First-principles data

We ran rigid-ion Morse (force field) on Ba3Sr4O7 (Immm) (-2.4% uniaxial strain along [001]) and found that its energy relative to the unstrained structure is 2.481 meV per atom and its uniaxial stress σ (positive in tension) is -1.764 GPa. We ran PBEsol on In2AlGaAs2Sb2 (Pm, #6) (under biaxial strain of -3% in the (001) plane) and found that its energy relative to the unstrained structure is 16.14 meV per atom and its ⟨σ_∥⟩ (tension positive) is -3.118 GPa.